Computed values

AgNi₂Co₃ (P4/mmm) by DFT (r2SCAN) -> density 9.370 g/cm³, average nearest-neighbour interatomic distance 2.493 Å, a 2.512 Å, lattice parameter c 11.29 Å, average of the 12 shortest interatomic distances from the Ag site 2.700 Å
HfSnO₄ (P2₁/m) by DFT (r2SCAN) -> a 5.916 Å, lattice parameter b 3.463 Å, lattice parameter c 7.195 Å, density 8.714 g/cm³, average nearest-neighbour interatomic distance 2.044 Å, conventional-cell β 110.9 degrees
TiF2Cl2 (P2/c), at 4.5 GPa by HSE06+D3(BJ) -> lowest zone-center optical phonon frequency (negative if imaginary) 77.58 cm⁻¹
zinc-blende ZnS (F-43m), -3% biaxial strain in the (111) plane, other dimensions held by DFT (r2SCAN) -> E(ε) − E(0) 23.02 meV/atom, mean in-plane stress (negative in compression) -6.543 GPa
Y3Sc3PtSi2 (P-62m) by PET-MAD-S 1.6 (machine-learned potential) -> lowest zone-center optical phonon frequency (negative if imaginary) 70.45 cm⁻¹
Ag₃P (silver phosphide) (Pmmn) by hybrid DFT (HSE06) -> lowest zone-center optical phonon frequency (negative if imaginary) -69.29 cm⁻¹
InGa₇Se₆S₂ (P3m1), +2% [112̄0] uniaxial strain, lateral dimensions fixed by r²SCAN+D3(BJ)-ATM -> E(ε) − E(0) 2.960 meV/atom, uniaxial stress (tension positive) 1.887 GPa
BeZn₃Te₄ (I4̄2m), -2% (001) biaxial strain by DFT (r2SCAN) -> a 5.882 Å, lattice parameter c 12.22 Å, density 5.623 g/cm³, average nearest-neighbour interatomic distance 2.517 Å, shortest center-to-vertex distance in the Te coordination polyhedron 2.453 Å, distance from Te to its farthest first-shell neighbor 2.634 Å
MoIr (P4/mmm) by DFT (PBEsol) -> elastic constant C13 239.8 GPa, elastic constant C33 565.1 GPa, elastic constant C44 243.5 GPa, polycrystalline Poisson's ratio ν (Hill average) 0.261, longitudinal wave velocity of the polycrystalline aggregate 6.055 km/s, polycrystalline shear wave velocity 3.443 km/s
Ag₂ZnSiTe₄ (I4̄), constrained to the Ag₂ZnTiTe₄ lattice by DFT (r2SCAN) -> average nearest-neighbour interatomic distance 2.640 Å, average of the 4 shortest interatomic distances from the Si site 2.560 Å
Rh3Co (Pm-3m) by hybrid DFT (HSE06) -> electronic density of states near the Fermi level (within about 0.2 eV) 0.712 states/eV per atom, spin polarization near the Fermi level -33.92 %, maximum atom-resolved spin moment 2.445 Bohr magnetons
Mg₂CdZn₂Te₅ (R3m) by hybrid DFT (HSE06) (remark: without LO-TO splitting) -> highest phonon wavenumber at q = 0 (without LO–TO splitting) 285 cm⁻¹
CsLaO₂ (R3m) by DFT (PBEsol) -> isotropic shear modulus μ (Hill approximation) 22.71 GPa, isotropic Young's modulus in the Voigt–Reuss–Hill (VRH) scheme 61.35 GPa, elastic constant C11 151.1 GPa, elastic constant C12 56.74 GPa, elastic constant C13 25.30 GPa
Ca2AsSb2 (Immm) by r²SCAN+SOC -> electronic density of states near the Fermi level (within about 0.2 eV) 0.258 states/eV per atom
Y3SbSe2 (Immm) by MACE-MPA-0 (machine-learned potential) -> isotropic shear modulus μ (Hill approximation) 35.07 GPa, isotropic Young's modulus in the Voigt–Reuss–Hill (VRH) scheme 89.29 GPa, polycrystalline Poisson's ratio ν (Hill average) 0.273, longitudinal wave velocity of the polycrystalline aggregate 4.391 km/s, polycrystalline shear wave velocity 2.454 km/s, θ_D^el 274.6 K
ordered SnS₀.₆Se₀.₄ (Immm), constrained to the Pb₅S₃Se₂ lattice by DFT (PBEsol) -> average nearest-neighbour interatomic distance 2.960 Å, average of the 6 shortest interatomic distances from the Sn site 2.992 Å